{"formula": "(110)-oriented Ru5Nb2Ti3 surface", "sg": "P2/m", "case": "5.6 Å thick", "xc": "HISS", "D(E) averaged from about 0.2 eV below to about 0.2 eV above E_F [states/eV per atom]": 0.487}
{"formula": "Rh2Ta", "sg": "Cmmm", "xc": "DFT (LDA)", "D(E) averaged from about 0.2 eV below to about 0.2 eV above E_F [states/eV per atom]": 0.502}
{"formula": "(10-10)-oriented Sn3Pd2PtY3 surface", "sg": "P-62m", "case": "12.9 Å thick", "xc": "DFT-r2SCAN", "D(E) averaged from about 0.2 eV below to about 0.2 eV above E_F [states/eV per atom]": 0.526}
{"formula": "(010)-oriented SnAg5Se6 surface", "sg": "C2/m", "case": "5.8 Å thick", "xc": "r²SCAN+SOC", "D(E) averaged from about 0.2 eV below to about 0.2 eV above E_F [states/eV per atom]": 0.533}
{"formula": "(100)-oriented BiAgCsCl6 surface", "sg": "C2", "case": "3.6 Å thick", "xc": "DFT-PBEsol", "remark": "doubtful: the average over energy may be far from the value at the Fermi level itself, and can even change the other way", "D(E) averaged from about 0.2 eV below to about 0.2 eV above E_F [states/eV per atom]": 0.626}
{"formula": "Fe4MnV5", "sg": "P4/mmm", "xc": "DFT-PBEsol", "D(E) averaged from about 0.2 eV below to about 0.2 eV above E_F [states/eV per atom]": 1.192, "spin polarisation in the vicinity of the Fermi level [%]": 57.01, "G_VRH [GPa]": 76.10, "Hill-averaged Young's modulus [GPa]": 206.6, "C11 [GPa]": 341.0, "C12 [GPa]": 189.1}
{"formula": "HfRhSi", "sg": "Pnma", "case": "(100) surface, 12.9 Å film", "xc": "r²SCAN+SOC", "D(E) averaged from about 0.2 eV below to about 0.2 eV above E_F [states/eV per atom]": 0.532}
{"formula": "MoNb2Te6", "sg": "C2/m", "case": "two-dimensional (2D) nanosheet, layer count 1", "xc": "DFT (LDA)", "D(E) averaged from about 0.2 eV below to about 0.2 eV above E_F [states/eV per atom]": 0.364}
{"formula": "(111)-oriented Ir6Zr2B surface", "sg": "Fm-3m", "case": "18.6 Å thick", "xc": "DFT-HSE06", "D(E) averaged from about 0.2 eV below to about 0.2 eV above E_F [states/eV per atom]": 0.291}
{"formula": "V2Sc", "sg": "I4/mmm", "xc": "DFT-HSE06", "D(E) averaged from about 0.2 eV below to about 0.2 eV above E_F [states/eV per atom]": 0.650, "mean Fermi speed [10⁵ m/s]": 3.800}
{"formula": "RhSb", "sg": "Pnma", "xc": "r²SCAN+SOC", "D(E) averaged from about 0.2 eV below to about 0.2 eV above E_F [states/eV per atom]": 0.390}
{"formula": "PtCoSr2O6", "case": "(100) slab, approx. thickness 8 Å, S instead of the outermost O", "xc": "DFT-PBEsol", "D(E) averaged from about 0.2 eV below to about 0.2 eV above E_F [states/eV per atom]": 0.623, "spin polarisation in the vicinity of the Fermi level [%]": -18.51, "maximum spin magnetic moment on a single atom [μB]": 2.233}
{"formula": "Pt2Nb", "sg": "I4/mmm", "xc": "vdW-DF-cx", "D(E) averaged from about 0.2 eV below to about 0.2 eV above E_F [states/eV per atom]": 0.486, "mean Fermi speed [10⁵ m/s]": 4.641}
{"formula": "Cr2ScTe4", "sg": "C2/m", "xc": "DFT-PBEsol", "D(E) averaged from about 0.2 eV below to about 0.2 eV above E_F [states/eV per atom]": 0.538, "spin polarisation in the vicinity of the Fermi level [%]": 46.84, "G_VRH [GPa]": 29.89, "Hill-averaged Young's modulus [GPa]": 74.25, "maximum spin magnetic moment on a single atom [μB]": 3.227, "ν_H": 0.242}
{"formula": "Zn4ZrHf", "sg": "Immm", "xc": "DFT-r2SCAN", "D(E) averaged from about 0.2 eV below to about 0.2 eV above E_F [states/eV per atom]": 0.595}
{"formula": "(110)-oriented W5As4 surface", "sg": "I4/m", "case": "20.3 Å thick", "xc": "rev-vdW-DF2", "D(E) averaged from about 0.2 eV below to about 0.2 eV above E_F [states/eV per atom]": 0.475}